DFT results

wurtzite AlN with 8.33% Mg on the cation sublattice and 8.33% O on the anion sublattice (zero external stress, random alloy modelled by one Al44Mg4N44O4 SQS) was studied in r²SCAN (remark: the same calculation in r2SCAN+rVV10 missed its lab check), where its ordinary component of the high-frequency dielectric tensor, E ⊥ c equals 4.07 and its electronic dielectric constant along [0001] equals 4.26.
An O atom (bonded to 2 Si at 1.61 to 1.62 Å with an angle of 148°; 3.0 Å from the defect's centre; 2.6 Å into the amorphous Si4O5N2 from the interface) at an N dangling bond (backed by two Si) with S in place of the N (charge 0; 4.8 Å into the amorphous Si4O5N2 from the interface) in a stack of Si4O5N2 on Si(001) was studied in PBEsol ΔSCF on HSE06 geometries (remark: atoms' shifts narrowly missed their lab check; one small model of the interface), where its O 1s core-level shift relative to the same atom in the defect-free structure equals 0.05 eV, its O 1s initial-state shift referenced to the same atom without the defect equals 0.15 eV and its core-hole screening contribution to the O 1s shift with respect to the same atom in the absence of the defect equals -0.10 eV.